Calculated properties

Compound & Symmetry & Method & Result \\
\hline
Al$_{8}$Fe$_{4}$Nd & I4/mmm & r2SCAN meta-GGA & d$_{NN}$(Fe–Fe) 2.50 Å; Fe–Al nearest-neighbor distance 2.54 Å; Nd–Al nearest-neighbor distance 3.03 Å \\
LiSmEu$_2$O$_4$ & No. 62 & r2SCAN meta-GGA & Li–O nearest-neighbor distance 1.85 Å; Sm–O nearest-neighbor distance 2.29 Å; Eu–O nearest-neighbor distance 2.51 Å \\